DFT results

- CrSb2S4Br (C2/m): HSE06 hybrid DFT calculated band gap 1.8 eV